DFT results

* HfZr2N3 [Immm], (0 1 0) face, 4.5 Å film: GGA-PBEsol (remark: doubtful) electronic density of states near the Fermi level (within about 0.2 eV) 0.451 states/eV per atom
* cobalt [Fm-3m], (0 0 1) face, 12.1 Å film: rev-vdW-DF2 electronic density of states near the Fermi level (within about 0.2 eV) 1.184 states/eV per atom, electron spin polarization in an energy window around E_F -74.53 %, largest atomic spin magnetic moment 1.794 μB
* L12 Ni3Fe [Pm-3m], (111) surface, 4.1 Å film: WC electronic density of states near the Fermi level (within about 0.2 eV) 1.232 states/eV per atom, electron spin polarization in an energy window around E_F -66.70 %, largest atomic spin magnetic moment 2.918 μB
* Li2Sn5 [P4/mbm], (1 0 0) face, 5.1 Å film: GGA-PBE electronic density of states near the Fermi level (within about 0.2 eV) 0.418 states/eV per atom